Computed values

With r2SCAN+rVV10, we obtain for one adsorbed Au atom on an Al(110) substrate (remark: this method missed its lab check on metal adatoms) an E_ads (vs. isolated atom, negative = bound) of -4.521 eV.

With DFT (PBEsol), we obtain for a single nickel adatom on titanium (0001) subjected to 1.5% in-plane biaxial compression (remark: the same calculation in r2SCAN+rVV10 missed its lab check on metal adatoms; the program warned about an electronic state) an E_ads (vs. isolated atom, negative = bound) of -5.637 eV.

Calculations on one adsorbed N atom on an Zn(0001) substrate with DFT (PBEsol) (remark: not checked against measurements) yield an E_ads (vs. isolated atom, negative = bound) of -4.408 eV.

Calculations on a single Mn adatom on 1.5% biaxially tensile-strained W(110) with RPBE (remark: the same calculation in r2SCAN+rVV10 missed its lab check on metal adatoms) yield an E_ads (vs. isolated atom, negative = bound) of -3.136 eV.

Calculations on the Co adatom on pseudomorphic 2 ML Nb/Ta(110) with r2SCAN+rVV10 (remark: this method missed its lab check on metal adatoms; functionals disagree on its spin; the added element's arrangement is assumed) yield an E_ads (vs. isolated atom, negative = bound) of -4.094 eV.

Calculations on a single antimony adatom on the silicon (100)-(2×1) surface with one chlorine atom bonded to every dimer atom with rev-vdW-DF2 (remark: not checked against measurements; the adatom is metastable, as it's lower once it enters or rearranges the surface) yield an E_ads (vs. isolated atom, negative = bound) of -0.175 eV.

Calculations on a single Ga adatom on Cu(111) with RPBE (remark: the same calculation in r2SCAN+rVV10 missed its lab check on metal adatoms) yield an E_ads (vs. isolated atom, negative = bound) of -2.291 eV.

Calculations on a single Y adatom on clean AlN(10-10) with HSE06+D3(BJ)//r2SCAN+rVV10 (remark: the same calculation in r2SCAN+rVV10 missed its lab check on metal adatoms) yield an E_ads (vs. isolated atom, negative = bound) of -4.401 eV.

With r2SCAN+rVV10, we obtain for a single W adatom on bare WC(0001), ending in W (remark: this method missed its lab check on metal adatoms) an E_ads (vs. isolated atom, negative = bound) of -6.129 eV.

With r2SCAN+rVV10, we obtain for a single Ru atom adsorbed on monolayer 1T-PtSe2 (remark: this method missed its lab check on metal adatoms) an E_ads (vs. isolated atom, negative = bound) of -3.028 eV.

With DFT (PBEsol), we obtain for one adsorbed Ta atom on an Mo(211) substrate (remark: the same calculation in r2SCAN+rVV10 missed its lab check on metal adatoms) an E_ads (vs. isolated atom, negative = bound) of -8.265 eV.

With DFT (PBEsol), we obtain for a single S adatom on Ru(10-10) (remark: not checked against measurements) an E_ads (vs. isolated atom, negative = bound) of -6.507 eV.

With r2SCAN+rVV10, we obtain for a single cobalt adatom on cobalt (0001) with platinum on a quarter of the top-layer lattice sites (remark: this method missed its lab check on metal adatoms; the added element's arrangement is assumed) an E_ads (vs. isolated atom, negative = bound) of -3.843 eV.

Calculations on a single Ir adatom on a MoS2 monolayer with r2SCAN+rVV10 (remark: this method missed its lab check on metal adatoms) yield an E_ads (vs. isolated atom, negative = bound) of -3.192 eV.